Experiment gives bulk BaAl2S4 (cubic, Pa-3) a band gap of 4.1 eV. With r2SCAN, we obtain for a (100) slab of tetragonal BaAl2S4 (barium thioaluminate) [P4/nbm, No. 125] (slab thickness = 3.8 Å) a calculated Eg (direct) of 3.497 eV.

With PBEsol, we obtain for a (11-20) slab of rhombohedral RbCsO [R3m, No. 160] (slab thickness = 10.3 Å) a calculated Eg (direct) of 0.695 eV.

With PBEsol, we obtain for a (001) slab of monoclinic ordered In0.5Ga0.5S [C2/c, No. 15] (slab thickness = 11.9 Å) a calculated Eg (direct) of 0.921 eV.

With HSE12s, we obtain for a (010) slab of monoclinic In2B2PAs3 [Cm, No. 8] (slab thickness = 5.6 Å) a calculated Eg (direct) of 0.622 eV.

With PBEsol, we obtain for a (001) slab of monoclinic CdGeO3 (cadmium metagermanate) [C2/c, No. 15] (slab thickness = 10.5 Å) a calculated Eg (direct) of 1.378 eV.

With HSE06+D3, we obtain for monoclinic LuSbI6 [C2, No. 5] a calculated Eg (direct) of 3.279 eV.

Calculations on a (10-11) film of SiO2 (about 14 Å thick, with Se for the outermost O) with HISS yield a calculated Eg (direct) of 3.024 eV.

With HSE06, we obtain for orthorhombic ordered Mg0.5Hg0.5S [Pna21, No. 33] a calculated Eg (direct) of 2.364 eV.